Crystal	Space group	System	Method	Remark	Result	experiment
Ba2CuO3	#71	hydrogen incorporated on the oxygen sublattice (next to 2 Cu), 1 in every 15 substituted	MACE-MPA-0 (machine-learned potential)	-	substitution energy 2.10 eV	-
Au2Sn	I4/mmm	(101) surface, 6.8 Å film	r2SCAN meta-GGA	-	mean nearest-neighbor separation 2.845 Å; film thickness (nucleus to nucleus) 5.235 Å; min. internuclear distance 2.839 Å	-
CaCuO2(110) slab	#65	t_film = 18.9 Å	optB86b-vdW	-	calculated E_gap 0.00 eV	bulk CaCuO2 (P4/mmm): band gap = 1.5 eV
h-BN	-	iron incorporated on the boron sublattice, 1 in every 24 substituted	N12	-	net spin magnetisation per cell 1 μ_B; largest local spin magnetic moment μ_spin 0.888 μ_B	-
La2CuAuIn6	#38	-	GGA-PBEsol	-	calculated E_gap 0.00 eV	-
TlFeS2	C2/m	(100) surface, 5.0 Å film	mBEEF	-	workfunction 4.48 eV	-
ordered CuIn0.5Al0.5Te2(100) slab	#82	t_film = 9.1 Å	HSE06 hybrid DFT	-	surface energy per unit area 0.60 J m⁻²	-
ordered Sr0.5Ca0.5Ag3	#25	-	MS1	-	D(E) averaged from about 0.4 eV below to about 0.4 eV above EF 0.375 states/eV per atom	-
Hf3PtSe8	#12	neutral selenium monovacancy (site 3 of 4), cell size N_atoms = 36	HSE06+D3(BJ)	doubtful	net spin magnetisation per cell 0.000 μ_B	-
ordered Cd0.2Zn0.8Se0.2S0.6Te0.2	#5	-	Stillinger-Weber (force field)	-	polycrystalline shear wave velocity 2.541 km s⁻¹; Debye temperature derived from elastic moduli 297.3 K	-
Sn2Te5	C2/m	(100) surface, 11.7 Å film	HISS	doubtful: it includes the strain energy of another functional's geometry	surface energy per unit area 0.06 J m⁻²	-
SrNi2Sb2(100) slab	#129	t_film = 6.7 Å	r2SCAN meta-GGA	-	surface energy per unit area 0.78 J m⁻²	-
PdSeS	P3m1	sheet, 5 layers	r2SCAN meta-GGA	-	D(E) averaged from about 0.2 eV below to about 0.2 eV above EF 0.320 states/eV per atom	-
Ru3OsTe4Se4	#12	-	GGA-PBEsol	-	atomic volume 20.4 Å^3/atom	-
Mg4YCu2(10-11) slab	#166	t_film = 8.1 Å	DFT-LDA	-	workfunction 3.74 eV	-
Ti5Se4	#87	sodium incorporated on the titanium sublattice (7-fold site), 10% Na-doped	r2SCAN meta-GGA	-	c 3.581 Å; ⟨dNN⟩ (dopant site, 7-fold coordination) 2.806 Å; ΔV/V (per-atom volumes) 5.281 %	-
Pt5Ni4(001) slab	#12	t_film = 7.6 Å	r2SCAN+rVV10	-	magnetic moment 0.60 μB/atom	-
Ni5Au	#65	-	HSE06 hybrid DFT	doubtful: the cell isn't fully relaxed	atomic volume 12.4 Å^3/atom	-
LuPb2(101) slab	#139	t_film = 10.9 Å	PBEsol+D3(BJ)	doubtful: it includes the strain energy of another functional's geometry	surface energy per unit area 1.17 J m⁻²	-
FrAlGe	#129	arsenic incorporated on the germanium sublattice, 1 in every 8 substituted	r2SCAN meta-GGA	-	D(E) averaged from about 0.4 eV below to about 0.4 eV above EF 0.127 states/eV per atom	-
PtS	P42/m	Ca substituting for Pt (site 3 of 3), 12.5% Ca	HSE06 hybrid DFT	-	c 6.745 Å; ⟨dNN⟩ (dopant site, 4-fold coordination) 2.676 Å; ΔV/V (per-atom volumes) 6.226 %	-
ordered Si0.5Sn0.5	#5	neutral tin monovacancy (site 3 of 3), Sn-rich limit, 30-atom supercell	HSE06 hybrid DFT	doubtful: it includes the strain energy of another functional's geometry	formation energy E_f 2.57 eV	-
ordered ZrSb0.5As0.25P0.25(11-20) slab	#164	t_film = 5.7 Å	r2SCAN meta-GGA	-	workfunction 4.03 eV	-
AlMgZnSbO6	#146	-	HSE06 hybrid DFT	-	calculated E_gap 4.49 eV	-